scalar-relativistic PBE0 gives a pair of neutral C and Mo atoms in vacuum (lowest electronic state found, relative to the separated-atom limit) (remark: not checked against measurements) an interatomic potential energy U(r) at r = 0.125 Å of 11570.4 eV, an interatomic potential energy U(r) at r = 0.15 Å of 8358.6 eV, an interatomic potential energy U(r) at r = 0.2 Å of 4904.8 eV, an interatomic potential energy U(r) at r = 0.25 Å of 3161.8 eV, an interatomic potential energy U(r) at r = 0.3 Å of 2094.3 eV and an interatomic potential energy U(r) at r = 0.35 Å of 1426.6 eV.
scalar-relativistic PBE0 predicts that a pair of neutral F and Mg atoms in vacuum (lowest electronic state found, relative to the separated-atom limit) (remark: not checked against measurements) has an interatomic potential energy U(r) at r = 0.4 Å of 539.8 eV, an interatomic potential energy U(r) at r = 0.45 Å of 387.6 eV, an interatomic potential energy U(r) at r = 0.5 Å of 285.0 eV, an interatomic potential energy U(r) at r = 0.6 Å of 165.6 eV, an interatomic potential energy U(r) at r = 0.7 Å of 106.1 eV and an interatomic potential energy U(r) at r = 0.8 Å of 72.77 eV.
scalar-relativistic Hartree-Fock gives a pair of neutral Cl and W atoms in vacuum (lowest electronic state found, relative to the separated-atom limit) (remark: not checked against measurements; lacks spin-orbit coupling, which matters here) an interatomic potential energy U(r) at r = 1 Å of 138.5 eV, an interatomic potential energy U(r) at r = 1.1 Å of 90.75 eV, an interatomic potential energy U(r) at r = 1.2 Å of 59.41 eV, an interatomic potential energy U(r) at r = 1.3 Å of 38.68 eV, an interatomic potential energy U(r) at r = 1.4 Å of 24.95 eV and an interatomic potential energy U(r) at r = 1.5 Å of 15.75 eV.
scalar-relativistic Hartree-Fock predicts that a pair of neutral Be and Rb atoms in vacuum (lowest electronic state found, relative to the separated-atom limit) (remark: not checked against measurements) has an interatomic potential energy U(r) at r = 0.35 Å of 939.1 eV, an interatomic potential energy U(r) at r = 0.4 Å of 679.7 eV, an interatomic potential energy U(r) at r = 0.45 Å of 498.5 eV, an interatomic potential energy U(r) at r = 0.5 Å of 372.8 eV, an interatomic potential energy U(r) at r = 0.6 Å of 222.4 eV and an interatomic potential energy U(r) at r = 0.7 Å of 143.2 eV.
scalar-relativistic r2SCAN gives a pair of neutral Si and Pt atoms in vacuum (lowest electronic state found, relative to the separated-atom limit) (remark: not checked against measurements; lacks spin-orbit coupling, which matters here) an interatomic potential energy U(r) at r = 1.5 Å of 5.499 eV, an interatomic potential energy U(r) at r = 1.6 Å of 0.616 eV, an interatomic potential energy U(r) at r = 1.8 Å of -4.218 eV and an interatomic potential energy U(r) at r = 2 Å of -5.579 eV.
scalar-relativistic r2SCAN predicts that a pair of neutral Ni and Sn atoms in vacuum (lowest electronic state found, relative to the separated-atom limit) (remark: not checked against measurements) has an interatomic potential energy U(r) at r = 0.3 Å of 8730.2 eV, an interatomic potential energy U(r) at r = 0.35 Å of 5874.5 eV, an interatomic potential energy U(r) at r = 0.4 Å of 4095.9 eV, an interatomic potential energy U(r) at r = 0.45 Å of 2953.5 eV, an interatomic potential energy U(r) at r = 0.5 Å of 2116.3 eV and an interatomic potential energy U(r) at r = 0.6 Å of 1120.1 eV.
scalar-relativistic ωB97M-V gives a pair of neutral Ne and Hg atoms in vacuum (lowest electronic state found, relative to the separated-atom limit) (remark: not checked against measurements) an interatomic potential energy U(r) at r = 1.2 Å of 44.09 eV, an interatomic potential energy U(r) at r = 1.3 Å of 28.84 eV, an interatomic potential energy U(r) at r = 1.4 Å of 19.03 eV, an interatomic potential energy U(r) at r = 1.5 Å of 12.69 eV, an interatomic potential energy U(r) at r = 1.6 Å of 8.552 eV and an interatomic potential energy U(r) at r = 1.8 Å of 4.005 eV.
scalar-relativistic Hartree-Fock predicts that a pair of neutral Se and Hg atoms in vacuum (lowest electronic state found, relative to the separated-atom limit) (remark: not checked against measurements) has an interatomic potential energy U(r) at r = 0.35 Å of 9337.1 eV, an interatomic potential energy U(r) at r = 0.4 Å of 6442.3 eV, an interatomic potential energy U(r) at r = 0.45 Å of 4552.1 eV, an interatomic potential energy U(r) at r = 0.5 Å of 3242.8 eV, an interatomic potential energy U(r) at r = 0.6 Å of 1719.2 eV and an interatomic potential energy U(r) at r = 0.7 Å of 988.9 eV.